According to DFT-r2SCAN, GdNi (Pm-3m) has a density of 9.21 g/cm3, an energy relative to the most stable decomposition products of 74 meV atom⁻¹, a cohesive energy E_c of 4.58 eV per atom and a D(E_F) of 0.69 per eV per atom. When GdNi (CrB type, Cmcm) is measured, the density is 8705 kg/m³ (polycrystal).
According to r2SCAN+rVV10, tetragonal FeKSb (P4/nmm, no. 129) has a density of 4.46 g/cm3, an energy relative to the most stable decomposition products of 171 meV atom⁻¹ and a cohesive energy E_c of 3.09 eV per atom.
At the r2SCAN+rVV10 level, SrZr2N2I4 (P21/m) shows a density of 4.86 g/cm3, an energy relative to the most stable decomposition products of 48 meV atom⁻¹ and a cohesive energy E_c of 4.97 eV per atom.
At the vdW-DF3-opt2 level, rhombohedral BiLuSe3 (R3m, no. 160) shows a density of 7.48 g/cm3 and an energy relative to the most stable decomposition products of 33 meV atom⁻¹.
At the DFT-r2SCAN level, KAg4Br5 (I-4) shows a density of 4.35 g/cm3, an energy relative to the most stable decomposition products of 51 meV atom⁻¹ and a cohesive energy E_c of 2.61 eV per atom.
At the DFT-r2SCAN level, Sr4Fe2O7 (C2/m) shows a density of 5.16 g/cm3, an energy relative to the most stable decomposition products of 26 meV atom⁻¹ and a cohesive energy E_c of 5.36 eV per atom.
At the DFT-r2SCAN level, Mn2Ni6H (P-3m1) shows a density of 8.36 g/cm3, an energy relative to the most stable decomposition products of 29 meV atom⁻¹, a cohesive energy E_c of 4.23 eV per atom and a D(E_F) of 0.61 per eV per atom.
According to DFT-r2SCAN, tetragonal AlZn2AgTe4 (I-42m, no. 121) has a density of 5.44 g/cm3, an energy relative to the most stable decomposition products of 5 meV atom⁻¹ and a cohesive energy E_c of 2.81 eV per atom.
According to DFT-r2SCAN, TiTa2O6 (P42/mnm) has a density of 8.05 g/cm3, an energy relative to the most stable decomposition products of 23 meV atom⁻¹ and a cohesive energy E_c of 7.23 eV per atom.
At the DFT-r2SCAN level, hexagonal PtThGe (P63/mmc, no. 194) shows a density of 12.67 g/cm3, an energy relative to the most stable decomposition products of 7 meV atom⁻¹, a cohesive energy E_c of 6.36 eV per atom and a D(E_F) of 0.29 per eV per atom.
At the r2SCAN+D4 level, triclinic C3HS5Br (P1, no. 1) shows a density of 2.41 g/cm3 and an energy relative to the most stable decomposition products of 223 meV atom⁻¹.
At the DFT-r2SCAN level, MoRe3O8 (P1) shows a density of 9.99 g/cm3, a cohesive energy E_c of 5.95 eV per atom and a D(E_F) of 0.384 per eV per atom.
According to DFT-PBE, orthorhombic iron trisulfide (FeS3) (Pnnm, no. 58) has a density of 4.00 g/cm3, an energy relative to the most stable decomposition products of 109 meV atom⁻¹, a cohesive energy E_c of 3.81 eV per atom and a D(E_F) of 0.52 per eV per atom.
According to DFT-r2SCAN, NiAs-type chromium monotelluride has a density of 6.28 g/cm3, a cohesive energy E_c of 3.25 eV per atom and a D(E_F) of 0.38 per eV per atom.
At the r2SCAN+rVV10 level, Ag2FeSnSe4 (Pmn21) shows a density of 5.67 g/cm3, an energy relative to the most stable decomposition products of 37 meV atom⁻¹ and a cohesive energy E_c of 3.47 eV per atom.
According to DFT-PBE, FeB-type hafnium monoboride has a density of 12.07 g/cm3, an energy relative to the most stable decomposition products of 31 meV atom⁻¹, a cohesive energy E_c of 7.05 eV per atom and a D(E_F) of 0.42 per eV per atom. As measured, HfB (Pnma) has a density of 12.19 g/cm³ (orthorhombic, theoretical density).
According to DFT-r2SCAN, hexagonal BeCoB (P-62m, no. 189) has a density of 5.82 g/cm3 and a D(E_F) of 0.32 per eV per atom.
According to r2SCAN+rVV10, hexagonal NbHTe2 (P63/mmc, no. 194) has a density of 6.91 g/cm3, an energy relative to the most stable decomposition products of 6 meV atom⁻¹ and a cohesive energy E_c of 4.08 eV per atom.
According to DFT-r2SCAN, rhombohedral Ti3NiS6 (R-3, no. 148) has a density of 3.82 g/cm3, an energy relative to the most stable decomposition products of -2 meV atom⁻¹, a cohesive energy E_c of 5.04 eV per atom and a D(E_F) of 0.43 per eV per atom.
According to DFT (LDA), LiZn2AlTe4 (I-42m) has a density of 5.10 g/cm3.
According to r2SCAN+rVV10, LiYCdTe3 (R3m) has a density of 5.04 g/cm3, an energy relative to the most stable decomposition products of 43 meV atom⁻¹ and a cohesive energy E_c of 3.62 eV per atom.
At the DFT-r2SCAN level, tetragonal InLaSr2S4 (P4/nmm, no. 129) shows a density of 4.33 g/cm3, an energy relative to the most stable decomposition products of 142 meV atom⁻¹, a cohesive energy E_c of 4.69 eV per atom and a D(E_F) of 0.27 per eV per atom.
At the DFT-r2SCAN level, tetragonal PbRh2Sm2 (P4/mbm, no. 127) shows a density of 10.65 g/cm3 and a D(E_F) of 0.634 per eV per atom.
According to DFT-r2SCAN, orthorhombic CuBaBS3 (Pnma, no. 62) has a density of 3.88 g/cm3, an energy relative to the most stable decomposition products of 73 meV atom⁻¹ and a cohesive energy E_c of 4.58 eV per atom.
According to r2SCAN+rVV10, trigonal vanadium(III) bromide (VBr3) (P-31m, no. 162) has a density of 4.39 g/cm3, an energy relative to the most stable decomposition products of -46 meV atom⁻¹ and a cohesive energy E_c of 3.51 eV per atom. Experiment gives VBr3 (R-3) a density of 4.41 g/cm³ (X-ray density) and a cohesive energy of 3.36 eV per atom (heats of formation).
According to DFT-PBE, monoclinic SmLaAsTe (P21/m, no. 11) has a density of 6.76 g/cm3, an energy relative to the most stable decomposition products of -29 meV atom⁻¹ and a D(E_F) of 0.44 per eV per atom.
At the r2SCAN+rVV10 level, Ruddlesden-Popper FeSr2O4 shows a density of 5.43 g/cm3, an energy relative to the most stable decomposition products of -21 meV atom⁻¹, a cohesive energy E_c of 5.48 eV per atom and a D(E_F) of 0.11 per eV per atom.
According to r2SCAN+U, cubic CoRbCs2F6 (Fm-3m, no. 225) has a density of 4.58 g/cm3.
At the DFT-r2SCAN level, rhombohedral Al5Cu2Ni (R3m, no. 160) shows a density of 4.54 g/cm3, an energy relative to the most stable decomposition products of 2 meV atom⁻¹, a cohesive energy E_c of 4.16 eV per atom and a D(E_F) of 0.23 per eV per atom.
At the DFT-r2SCAN level, triclinic magnesium silver antimonide (MgAgSb) (P-1, no. 2) shows a density of 5.93 g/cm3, an energy relative to the most stable decomposition products of 87 meV atom⁻¹, a cohesive energy E_c of 2.58 eV per atom and a D(E_F) of 0.24 per eV per atom.
According to DFT-r2SCAN, monoclinic LaCm3O6 (C2/m, no. 12) has a density of 10.55 g/cm3, an energy relative to the most stable decomposition products of 8 meV atom⁻¹ and a cohesive energy E_c of 6.77 eV per atom.
According to DFT-PBE, tetragonal BeCN2 (I-42d, no. 122) has a density of 2.10 g/cm3 and a cohesive energy E_c of 5.96 eV per atom.